According to HSE06 on r²SCAN+rVV10 geometries, a free-standing (100) film of 4 cation layers cut from polar orthorhombic (Pca21) Hf0.5Zr0.5O2 (polar axis c, Hf and Zr in alternate planes, with 2 H2O taken up on each face per 26 Å² cell) (remark: not checked against measurements; sensitive to the arrangement of H) has a vacuum level on the side the polarization points toward minus that on the opposite side of -0.26 eV.